{"compound": "HfSiN2O", "space_group": "Cm", "method": "SevenNet-0 (machine-learned potential)", "G_VRH [GPa]": 58.72, "isotropic Young's modulus in the Voigt–Reuss–Hill (VRH) scheme [GPa]": 148.6, "VRH Poisson's ratio": 0.265, "polycrystalline longitudinal sound velocity [km/s]": 5.623, "transverse sound velocity v_t of the polycrystalline aggregate [km/s]": 3.179, "θ_D^el [K]": 433.4}
{"compound": "CoCu", "space_group": "P63/mmc", "method": "EAM (force field)", "G_VRH [GPa]": 57.70, "isotropic Young's modulus in the Voigt–Reuss–Hill (VRH) scheme [GPa]": 151.4, "elastic stiffness coefficient c11 [GPa]": 234.1, "elastic stiffness coefficient c12 [GPa]": 117.1, "elastic stiffness coefficient c13 [GPa]": 64.18, "elastic stiffness coefficient c33 [GPa]": 248.1}
{"compound": "Ba2RuTaO6 (barium ruthenium tantalum oxide)", "space_group": "Fm-3m", "method": "MACE-MPA-0 (machine-learned potential)", "G_VRH [GPa]": 69.13, "isotropic Young's modulus in the Voigt–Reuss–Hill (VRH) scheme [GPa]": 181.6, "VRH Poisson's ratio": 0.314, "polycrystalline longitudinal sound velocity [km/s]": 5.700, "transverse sound velocity v_t of the polycrystalline aggregate [km/s]": 2.970, "θ_D^el [K]": 412.2}
{"compound": "zinc selenogallate", "space_group": "I-4", "system": "in the unit cell of ZnIn2Se4", "method": "DFT (PBE)", "G_VRH [GPa]": 19.11, "isotropic Young's modulus in the Voigt–Reuss–Hill (VRH) scheme [GPa]": 44.13, "elastic stiffness coefficient c11 [GPa]": 36.67, "elastic stiffness coefficient c12 [GPa]": 12.79, "elastic stiffness coefficient c13 [GPa]": 12.09}